| Compound | Space group | Case | Method | Remark | Result |
|---|---|---|---|---|---|
| Mn3ZnC | Pm-3m, No. 221 | under biaxial strain of -2.4% in the (110) plane | BLYP | - | calculated VBM–CBM gap 0.00 eV |
| Ga2AlBAs4 | R3m, No. 160 | - | DFT-HSE06 | - | volume 20.6 Å^3/atom |
| In5Al2GaN8 | Cm, No. 8 | - | DFT-r2SCAN | - | calculated VBM–CBM gap 0.67 eV |
| MgBeSe2 | P-4m2, No. 115 | - | DD-r2SCANH | - | calculated VBM–CBM gap 4.30 eV |
| AuCuCoSn | P3m1, No. 156 | at 10 gigapascals | DFT-r2SCAN | - | cell length a 3.884 angstrom; cell parameter along the c axis 4.821 angstrom; crystal density 11.55 g/cm^3; average nearest-neighbor distance 2.455 angstrom; distance from gold to the closest atom in its first coordination shell 2.531 angstrom; distance from Au to its farthest first-shell neighbor 2.559 angstrom |
| NbW2Pt3 | P4/mmm, No. 123 | - | PET-OMat-S (machine-learned potential) | - | incompressibility 254 GPa |
| Ta2Ti2Ir3Rh | Fmmm, No. 69 | - | HLE17 | - | density of states within about 0.2 eV of the Fermi energy 1.131 states/eV per atom |
| K3Y2LuTe6 | C2/m | - | DFT-PBEsol | - | hole eff. mass (directional harmonic avg.) 0.305 m0; polycrystalline shear modulus in the Voigt-Reuss-Hill approximation 18.70 GPa; Young's modulus (Voigt–Reuss–Hill average) 46.56 GPa; highest Γ-point phonon frequency of the simulation cell 174.3 1/cm; mixing enthalpy with respect to R-3m KLuTe2 and R-3m KYTe2 0.507 meV per atom; νH 0.245 |
| ZrRuCoP2 | I-4m2 | - | DFT-HSE06 | - | calculated VBM–CBM gap 0.00 eV |
| MgMnPt4Au2N2 | I4/mmm | - | DFT (LDA) | not the ground state; doubtful: it includes the strain energy of another functional's geometry | enthalpy of formation -0.13 eV atom⁻¹ |
| ScInS3 | P21/m | +0.75% uniaxial strain along [010] | mBEEF | - | calculated lowest direct band-gap energy E_dir 2.373 eV |
| zirconium orthogermanate | Cmmm, No. 65 | under biaxial strain of -1.5% in the (001) plane | DFT-HSE06 | - | calculated VBM–CBM gap 3.14 eV |
| Ni3Ga2Al | P-3m1, No. 164 | - | SCAN+rVV10 | - | volume 11.6 Å^3/atom |
| I-Cu2WS4 | I-42m | - | rVV10 | without LO-TO splitting | highest optical phonon frequency at Γ 436 1/cm |
| Mg6LaZr | P4/mmm, No. 123 | - | r2SCAN-L | - | volume 23.6 Å^3/atom |
| Pd5SbGe | P4/mmm, No. 123 | - | optB88-vdW | - | volume 16.7 Å^3/atom |
| Sc2NiAl | Pmm2, No. 25 | - | SCAN+rVV10 | - | density of states within about 0.2 eV of the Fermi energy 0.450 states/eV per atom; Fermi-surface average of vF 3.880 10⁵ m/s |
| Cu2BiAlOSe3 | P1, No. 1 | - | r2SCAN+D3(BJ)-ATM | - | enthalpy of formation -0.70 eV atom⁻¹ |
| Ba2CdB2O6 | C2/m, No. 12 | uniaxial strain ε = +2% along [010] | evGW0@r2SCAN | - | calculated VBM–CBM gap 5.63 eV |
| In4GaPSb4 | R3m, No. 160 | - | DFT-PBEsol | - | min. optical phonon freq. at Γ (imag. as negative) 26.15 1/cm |
| WRuAl2 | I4/mmm, No. 139 | - | DFT-PBEsol | - | incompressibility 207 GPa |
| BaSr2Ca3Si2Cl4 | C2, No. 5 | - | DFT-r2SCAN | - | enthalpy of formation -1.61 eV atom⁻¹ |
| MgYAl4 | P-3m1 | - | PET-OMat-S (machine-learned potential) | - | enthalpy of formation -0.29 eV atom⁻¹ |
| Fe2Co2PtNi | P4/mmm, No. 123 | - | DFT-HSE06 | - | calculated VBM–CBM gap 0.00 eV |
| Ga3Al2Bi3Sb2 | C2, No. 5 | - | DFT-PBEsol | - | volume 30.6 Å^3/atom |
| AsSBr | P-1, No. 2 | at 4 gigapascals | rVV10 | - | volume 23.0 Å^3/atom |
| Sr2AuAs | R3m | - | PBEsol on HSE06 bands + SOC | - | isotropically averaged electron mobility μe at 300 K 100.7 cm2/V·s; electron mobility in the ab plane at 300 K 112.2 cm2/V·s; electron mobility (∥ c, 300 K) 77.86 cm2/V·s |
| Li2MgHfSe4 | P2/m, No. 10 | - | DFT-PBEsol | - | enthalpy of formation -1.30 eV atom⁻¹ |
| HfZr2Se3Te3 | P3m1 | at 3 GPa | HSEsol | - | density of states within about 0.2 eV of the Fermi energy 0.157 states/eV per atom |
| Y3NbRu4 | P4/mmm, No. 123 | - | PET-OMat-S (machine-learned potential) | - | elastic stiffness constant C44 40.22 GPa; νH 0.314; polycrystalline longitudinal sound velocity 4.919 km/s; transverse wave speed cT in a polycrystalline solid 2.563 km/s; elastic-constant Debye temperature TD 321.4 K |
| KRb3Br2Cl2F4 | Amm2 | - | DFT-r2SCAN | doubtful | hole eff. mass (directional harmonic avg.) 2.689 m0 |
| magnesium thioaluminate | P-42m, No. 111 | - | AM05 | doubtful: it includes the strain energy of another functional's geometry | enthalpy of formation -1.08 eV atom⁻¹ |